First-principles data

Compound; Symmetry; Theory; Remark; Result
MnNiP4; P2/m; HSE06; -; lowest optical phonon frequency at Γ (imaginary shown as negative) 211.9 1/cm
hcp In; P63/mmc; HSE06; doubtful; average band velocity magnitude at EF 16.00 10⁵ m/s